According to DFT-LDA, a Pt substitutional on Ni in L10 NiCu (P4/mmm) (x_Pt = 12.5%) (remark: doubtful: the average over energy may be far from the value at the Fermi level itself, and can even change the other way) has a DOS within ~0.4 eV of EF of 1.049 states/eV per atom. At the DFT (PBE) level, a neutral vacancy on the Al sublattice (next to 8 Al and 4 Ta) in ordered Ta0.5Nb0.5Al3 (P4/mmm) (32 atoms/cell) shows a DOS within ~0.4 eV of EF of 0.298 states/eV per atom. According to DFT (r2SCAN), Sn substituting for Al (4-fold site) in InAl3C3 (P-6m2) (16.7% Sn) has a DOS within ~0.4 eV of EF of 0.188 states/eV per atom. At the DFT (PBE) level, neutral W on the Nb site (next to 6 Se) in NbWSSe3 (Pmm2) (24 atoms/cell) shows a DOS within ~0.4 eV of EF of 0.354 states/eV per atom. According to DFT (r2SCAN), ordered Hf0.125Ti0.875Si (Pm) has a DOS within ~0.4 eV of EF of 0.363 states/eV per atom. According to DFT (PBEsol), a neutral vacancy on the Ti sublattice in ordered Zr0.5Ti0.5N (Pmmn) (32 atoms/cell) has a DOS within ~0.4 eV of EF of 0.385 states/eV per atom. According to DFT (PBEsol), a Hf substitutional on Ti (site 2 of 2) in ordered Zr0.25Ti0.75Si2 (Cm) (1/6 substitution) has a DOS within ~0.4 eV of EF of 0.278 states/eV per atom. At the DFT (r2SCAN) level, TaTi3Si4 (tantalum titanium silicide) (Pmmm) shows a DOS within ~0.4 eV of EF of 0.545 states/eV per atom. At the DFT-LDA level, 1T-TiS2 (with +1.5% equibiaxial strain applied parallel to (0001)) shows a DOS within ~0.4 eV of EF of 0.229 states/eV per atom. According to DFT (r2SCAN), neutral Ti on the Hf site (site 1 of 4) in Hf4TiC2N3 (Cm) (30 atoms/cell) has a DOS within ~0.4 eV of EF of 0.212 states/eV per atom. According to revPBE, Pd2CoCuIn8 intermetallic (P422) has a DOS within ~0.4 eV of EF of 0.558 states/eV per atom, an isotropic shear modulus μ (Hill approximation) of 22.14 GPa, a Hill-averaged Young's modulus of 59.60 GPa, a maximum zone-centre phonon frequency ω_max of the modelled cell of 196.4 cm^-1, a Hill-averaged Poisson ratio of 0.346 and a polycrystalline longitudinal sound velocity of 3.388 km/s. At the DFT (PBE) level, a Zn substitutional on Li in LiB4Ge (Pmmm) (1/4 substitution) shows a DOS within ~0.4 eV of EF of 0.254 states/eV per atom. At the DFT (PBEsol) level, a Zr substitutional on Ti in TiMo2 intermetallic (Fmmm) (x_Zr = 12.5%) shows a DOS within ~0.4 eV of EF of 0.954 states/eV per atom. At the DFT (PBE) level, Ni3InBi intermetallic (P-6m2) shows a DOS within ~0.4 eV of EF of 0.694 states/eV per atom. At the DFT (PBE) level, Si2CGe (Pmn21) shows a DOS within ~0.4 eV of EF of 0.177 states/eV per atom. At the PBE+D3(BJ) level, a neutral Se-on-Te antisite (site 1 of 2) in Hf2S2TeSe (P3m1) (36-atom cell) (remark: doubtful) shows a DOS within ~0.4 eV of EF of 0.143 states/eV per atom.